Simulation summary

[DFT-r2SCAN] ordered Mg0.75Hg0.25S (Cmmm), +1.8% shear deformation between [100] and [010]: computed smallest direct gap = 0.618 eV